Calculated properties

a-SiO2 slab with 4.1 surface OH per nm², Mo(CO)6 adsorbed on a full inhibitor layer of CF3COOH (bound by CF3COOH + OH* → C2O2F3* + H2O; 3.4 per nm²), less one molecule per cell,, 1.45 nm² cell
functional: transition-state theory on rev-vdW-DF2//r2SCAN+rVV10
remark: not checked against measurements; one patch of a glass that a learned potential made; the slab has a lower form; with estimated vibrations
Arrhenius E_des for intact molecular desorption at 250 °C: 0.38 eV
log10 of the first-order rate constant for molecular desorption in s⁻¹ at 150 °C: 11.8
log10 of the first-order rate constant for molecular desorption in s⁻¹ at 250 °C: 12.7

a-Si3N4 with an areal density of 4.3 per nm² for NH2 and 4.3 per nm² for NH, Mo(CO)6 adsorbed on a full inhibitor layer of 2,2,6,6-tetramethyl-3,5-heptanedione (enol) (bound by Hthd + NH2* → C11H19O2* + NH3; 1.7 per nm²), less one molecule per cell,, 1.16 nm² cell
functional: transition-state theory on HSE06-D3(BJ)//r2SCAN+rVV10
remark: not checked against measurements; one patch of a glass that a learned potential made; the reference layer relaxed to a lower form; the slab has a lower form; with estimated vibrations
Arrhenius E_des for intact molecular desorption at 250 °C: 0.64 eV
log10 of the first-order rate constant for molecular desorption in s⁻¹ at 150 °C: 8.8
log10 of the first-order rate constant for molecular desorption in s⁻¹ at 250 °C: 10.3
log10 of the first-order rate constant for molecular desorption in s⁻¹ at 350 °C: 11.2